Computed values

r2SCAN+rVV10 run on bare Cu(111), reaction CoCp(CO)2 → Co(CO)2* + C5H5* (CoCp(CO)2 = dicarbonyl(cyclopentadienyl)cobalt) at a full inhibitor layer of aniline (bound by aniline → C6H6N* + ½ H2; 5.4 per nm²), 1.48 nm² cell (remark: not checked against measurements; a surface atom is drawn up, over an unknown barrier; from a constrained structure, not a true saddle; its electronic state is in doubt) finished: transition-state level, with the zero of energy at the separated reactants = 2.90 eV, activation energy from the adsorbed state = 3.32 eV, TS energy on the inhibited surface relative to that on the uninhibited surface, each at its best site = 3.64 eV
transition-state theory on optB88-vdW//r2SCAN+rVV10 run on hydroxylated hexagonal La2O3(0001) (10.0 OH/nm²), reaction O-H* + Ru(dmbd)(CO)3 → O-Ru(CO)3(dmbd·H)* (Ru(dmbd)(CO)3 = tricarbonyl(2,3-dimethylbutadiene)ruthenium), 1.20 nm² cell, gas at 10 Pa (remark: r2SCAN+rVV10 missed its lab check on sticking probabilities; a lower path may exist; other bonds change too; the slab has a lower form; the surface has many forms, and lower ones may exist; with estimated vibrations) finished: log10(k/s⁻¹) from the adsorbed state at 250 °C = -4.0
optB88-vdW//r2SCAN+rVV10 run on Ru (0001), bare, bis(cyclopentadienyl)dimethylhafnium adsorbed on a full inhibitor layer of (dimethylamino)trimethylsilane (bound by SiMe3(NMe2) → SiC5H14N* + ½ H2; 1.9 per nm²), 1.57 nm² cell (remark: not checked against measurements) finished: energy of molecular adsorption, with negative values meaning bound = -0.76 eV
r2SCAN+rVV10 run on TiN(111), with a full layer of O in the places of the next N, and H on one O in three, reaction O-H* + Hf(NMe2)4 → O-Hf(NMe2)3* + HNMe2 (Hf(NMe2)4 = tetrakis(dimethylamido)hafnium) at a full inhibitor layer of 3-hexyne (bound by hexyne + H* → C6H11*; 3.1 per nm²), less one molecule per cell,, 1.62 nm² cell (remark: not checked against measurements; from a constrained structure, not a true saddle) finished: transition-state level, with the zero of energy at the separated reactants = 0.65 eV, activation energy from the adsorbed state = 1.26 eV